Compound & Space group & System & Theory & Remark & Result & expt. \\
\hline
CaGaGeH & P3m1, No. 156 & - & PBE0 & - & calculated smallest direct gap 2.390 eV & - \\
TaNSe & R3̄m, No. 166 & - & optPBE-vdW & doubtful: the gap is so narrow that the bands may be crossed or inverted & calculated smallest direct gap 0.291 eV & - \\
Al₂O₃ & Cmc2₁, No. 36 & +2% isotropic strain within the (001) plane & DFT (LDA) & - & calculated smallest direct gap 4.023 eV & unstrained Al2O3 (α (corundum), R-3c): band gap = 9.0 eV (approximate value) \\
RbCdP & P-6m2 & - & DFT-r2SCAN & - & calculated smallest direct gap 0.610 eV & - \\
AsTe2 & C2/m & - & HISS+SOC & - & calculated smallest direct gap 0.482 eV & - \\
SiSSe & Ima2, No. 46 & -1% isotropic strain within the (010) plane & HSE06+D3 & - & calculated smallest direct gap 3.797 eV & - \\
vacancy-ordered double perovskite Rb₂SeBr₆ & Fm3̄m, No. 225 & - & DFT-HSE06 & - & calculated smallest direct gap 2.913 eV & - \\
Cd3MgS2Te2 & R3m & - & DFT-HSE06 & - & calculated smallest direct gap 0.972 eV & - \\
Ag2CdGeS3Se & Cm & - & DFT-HSE06 & - & calculated smallest direct gap 1.419 eV & - \\
KLi₂F₃ & Immm, No. 71 & +1.6% isotropic strain within the (010) plane & GW (G0W0 from HSE06) & - & calculated smallest direct gap 11.73 eV & - \\
Ga₂BP₃ & Cmc2₁, No. 36 & uniaxial [010] strain of +0.75% & rev-vdW-DF2 & - & calculated smallest direct gap 1.377 eV & - \\
ScAgTe2 & P-421m & - & DD-r²SCANH & - & calculated smallest direct gap 0.938 eV & - \\
Pb₅SSe₃Te & I4mm, No. 107 & - & DFT-HSE06 & - & calculated smallest direct gap 0.859 eV & - \\
MgCd3Zn2Se6 & P3m1 & +2.4% biaxial strain in the (11-20) plane, other dimensions held & DFT-r2SCAN & - & calculated smallest direct gap 1.161 eV & - \\
Ti₂ZrNi₄Sb₄ & I4̄2m, No. 121 & +4.5% shear, axes [100] and [001] & EV93 & - & calculated smallest direct gap 0.994 eV & - \\
CaGa₂O₄ & Cmcm, No. 63 & using the CaIn₂O₄ cell parameters & DSH & - & calculated smallest direct gap 3.788 eV & - \\
HfPtSSe₃ & P3m1, No. 156 & at 1.5 GPa & HISS & - & calculated smallest direct gap 1.874 eV & - \\
Cu2CaGeTe4 & I-42m & -1.6% biaxial strain in the (100) plane & DFT-HSE06 & - & calculated smallest direct gap 1.671 eV; energy relative to the unstrained structure 1.788 meV/atom; direction-averaged in-plane stress σip (positive for tension) -0.584 GPa & - \\
Al2SnTe & I-42d & - & DSH & - & calculated smallest direct gap 1.770 eV & - \\
KAuGe₂ & P4/mmm, No. 123 & - & evGW@r²SCAN & - & calculated smallest direct gap 1.682 eV & - \\
MgSnO₃ & P2₁/m, No. 11 & -1.5% isotropic strain within the (001) plane & PBEsol+D3 & - & calculated smallest direct gap 1.596 eV & - \\
Y₂S₂Te & Immm, No. 71 & - & r²SCAN0 & - & calculated smallest direct gap 3.870 eV & - \\
Zn₃AsCl₂I & Pm, No. 6 & - & DFT-HSE06 & - & calculated smallest direct gap 2.262 eV & - \\
PbCd₂SeTe₂ & Cm, No. 8 & uniaxial [010] strain of +0.75% & TASK & - & calculated smallest direct gap 2.546 eV & - \\
Sr2ScAgO4 & P4/mmm & on the lattice of Ba2ScAgO4 & CAM-B3LYP & - & calculated smallest direct gap 6.330 eV & - \\
W₄SeTe₇ & Cm, No. 8 & uniaxial [001] strain of -0.8% & DFT-HSE06 & - & calculated smallest direct gap 1.302 eV & - \\
RbTaF₆ & Fm3̄m, No. 225 & uniaxial [111] strain of +1% & GW (G0W0 from r²SCAN) & - & calculated smallest direct gap 11.42 eV & - \\
KTaF₆ & R3̄m, No. 166 & using the TlTaF₆ cell parameters & DFT-HSE06 & - & calculated smallest direct gap 8.507 eV & - \\
Al₂BN₂P & Imm2, No. 44 & using the Ga₂BN₂P cell parameters & PBEsol0 & - & calculated smallest direct gap 3.032 eV & - \\
Tl₂MgF₄ & I4/mmm, No. 139 & - & HSEsol & - & calculated smallest direct gap 4.560 eV; hole effective mass mh* harmonically averaged over directions 0.869 mₑ; elastic stiffness coefficient c11 91.23 GPa; elastic stiffness coefficient c12 35.56 GPa; elastic stiffness coefficient c13 25.16 GPa; elastic stiffness coefficient c33 42.56 GPa & - \\
Na₂LaInTe₄ & P2/m, No. 10 & - & DFT-HSE06 & - & calculated smallest direct gap 0.596 eV & - \\
HfPbO₄ & Cmmm, No. 65 & - & DFT-r2SCAN & - & calculated smallest direct gap 1.410 eV & - \\